optB88-vdW//rev-vdW-DF2 run on MoH2Cp2 adsorbed on Mo(111) (remark: the same calculation in rev-vdW-DF2 missed its lab check on binding energies; an adsorbate's ring lies on the surface, and has nearly left its metal; some starts fell apart, so it may be short-lived) finished: adsorption free energy in the harmonic approximation at 200 °C and 10 Pa = -3.82 eV, adsorption free energy in the harmonic approximation at 300 °C and 10 Pa = -3.54 eV, adsorption free energy in the harmonic approximation at 400 °C and 10 Pa = -3.26 eV
RPBE//rev-vdW-DF2 run on CH3CHNCH3 adsorbed on Al-terminated Ni2Al3(10-11) (remark: the same calculation in rev-vdW-DF2 missed its lab check on binding energies) finished: adsorption free energy in the harmonic approximation at 200 °C and 10 Pa = 0.04 eV, adsorption free energy in the harmonic approximation at 300 °C and 10 Pa = 0.33 eV, adsorption free energy in the harmonic approximation at 400 °C and 10 Pa = 0.61 eV
optB88-vdW//rev-vdW-DF2 run on Al(N(CH3)2)Br2* on D0₂₃-ZrAl3(110) (Al-terminated) (remark: the same calculation in rev-vdW-DF2 missed its lab check on binding energies) finished: adsorption free energy in the harmonic approximation at 200 °C and 10 Pa = -1.31 eV, adsorption free energy in the harmonic approximation at 300 °C and 10 Pa = -1.02 eV, adsorption free energy in the harmonic approximation at 400 °C and 10 Pa = -0.73 eV
r2SCAN+rVV10//rev-vdW-DF2 run on AlCl2I on the Al-terminated (100) surface of NiAl (remark: the same calculation in rev-vdW-DF2 missed its lab check on binding energies; some starts fell apart, so it may be short-lived) finished: adsorption free energy in the harmonic approximation at 200 °C and 10 Pa = -1.74 eV, adsorption free energy in the harmonic approximation at 300 °C and 10 Pa = -1.48 eV, adsorption free energy in the harmonic approximation at 400 °C and 10 Pa = -1.22 eV
r2SCAN+rVV10//rev-vdW-DF2 run on cyclo[CH(SiH3)CHCHCHCH] adsorbed on Si-terminated ZrSi2(021) (axes c < a < b) (remark: the same calculation in rev-vdW-DF2 missed its lab check on binding energies) finished: adsorption free energy in the harmonic approximation at 200 °C and 10 Pa = -0.17 eV, adsorption free energy in the harmonic approximation at 300 °C and 10 Pa = 0.11 eV, adsorption free energy in the harmonic approximation at 400 °C and 10 Pa = 0.39 eV
r2SCAN+rVV10//rev-vdW-DF2 run on Al(CH3)Cl2 adsorbed on the Co(0001) surface (remark: the same calculation in rev-vdW-DF2 missed its lab check on binding energies; a bond is so stretched that an adsorbate may be little more than its pieces; some starts fell apart, so it may be short-lived) finished: adsorption free energy in the harmonic approximation at 200 °C and 10 Pa = -0.77 eV, adsorption free energy in the harmonic approximation at 300 °C and 10 Pa = -0.52 eV, adsorption free energy in the harmonic approximation at 400 °C and 10 Pa = -0.27 eV
r2SCAN+rVV10//rev-vdW-DF2 run on C2H2(ads) on CoSi2(110) with Co/Si termination (remark: the same calculation in rev-vdW-DF2 missed its lab check on binding energies) finished: adsorption free energy in the harmonic approximation at 200 °C and 10 Pa = -1.72 eV, adsorption free energy in the harmonic approximation at 300 °C and 10 Pa = -1.45 eV, adsorption free energy in the harmonic approximation at 400 °C and 10 Pa = -1.19 eV
r2SCAN+rVV10//rev-vdW-DF2 run on Al(CH3CH(CH2)CH3)2(acac)* on Al–Ru-terminated RuAl(110), acac: acetylacetonate (remark: the same calculation in rev-vdW-DF2 missed its lab check on binding energies; the slab's lower magnetic state isn't used) finished: adsorption free energy in the harmonic approximation at 200 °C and 10 Pa = -1.30 eV, adsorption free energy in the harmonic approximation at 300 °C and 10 Pa = -0.92 eV, adsorption free energy in the harmonic approximation at 400 °C and 10 Pa = -0.56 eV